According to G₀W₀@r2SCAN (with r2SCAN's spin-orbit coupling added), Li2ZnGeS4 (Pmn21) has a smallest direct bandgap in single-shot GW (G₀W₀) with spin–orbit effects of 4.08 eV and a calculated G0W0+SOC direct–fundamental gap difference of 0.00 eV. According to r2SCAN, Ti3VC3N (Pmmm) has a ΔHf of -1.1 eV atom⁻¹. According to r2SCAN, Sc2MgCu2 (P4/mbm) has a net magnetic moment μ of 0.0 Bohr magnetons per atom. According to r2SCAN, TaIr2 (Pnma) has a min. plasma freq. over all directions of 2.32 eV, an intraband plasma frequency maximised over crystal directions of 4.63 eV, an intraband plasma frequency for a-axis polarisation of 3.85 eV, an ωp,b of 4.63 eV, a c-axis plasma frequency of 2.32 eV and a square root of the Fermi-surface average of v_F² of 4.15 10⁵ m/s. According to r2SCAN, Ti7C6 (P-1) has a volume per atom of 11 Å³ per atom. At the r2SCAN+rVV10 level, Cs8Ga27As19 (R3) shows a ΔHf of -0.4 eV atom⁻¹. According to r2SCAN, Mo2GeB2 (P4/mbm) (slab: large) (remark: −1.20 eV on another face) has a r²SCAN adsorption energy of O of -0.93 eV. According to r2SCAN, the (0001) face of Pd2PtCu4 (R-3m) (slab: large) has a r²SCAN adsorption energy of F of 0.69 eV.